Simulation summary

crystal & case & theory & remark & result \\
\hline
net reaction MoOCl$_{4}$ (gas) + 2 HCOOH (gas) ⟶ Mo (solid) + 2 CO$_{2}$ (gas) + 1/2 O$_{2}$ (gas) + 4 HCl (gas) & - & RPBE//rev-vdW-DF2 & this method missed its lab check, putting depositions too far uphill & electronic reaction energy 2.81 eV; reaction free energy with each gas at 1 bar (200 °C) 0.30 eV; reaction free energy with each gas at 1 bar (300 °C) -0.14 eV; reaction free energy with each gas at 1 bar (400 °C) -0.59 eV \\
gaseous ZnCl(NEtMe) & name: chloro(ethylmethylamido)zinc & binary-encounter-Bethe (BEB) theory on G0W0 levels//ωB97X-D3(BJ) & this method missed its lab check & peak total electron-impact ionization cross section 17.3 Å² \\
OH-terminated amorphous HfO$_{2}$ (6.7 OH nm⁻²) & surface Hf atom (bonded to 6 O, and to N of the adsorbate; 3.2 Å below the adsorbate-free surface's top heavy atom) beside intact adsorbed SiH2(NMe2)2, coverage 0.84 per nm² & r2SCAN ΔSCF on r2SCAN+rVV10 geometries & its lab check passed, but had no case like this; one small patch, and a learned potential made the glass; its calibration, in a metal, may not carry over; less sure for a transition metal in a compound & core-level Hf 4f7/2 binding energy (from the vacuum level of the adsorbate-free surface, calibrated to one measured line) 20.82 eV \\
amorphous GaZnO_x (Ga/Zn = 1/1) & Ga atom (bonded to 4 O at 1.79 to 1.89 Å), defect-free, quenched sample 3 & LAK on r2SCAN geometries & such values missed their lab check; a learned potential made the glass & quadrupole coupling C_Q of ⁷¹Ga -11.9 MHz \\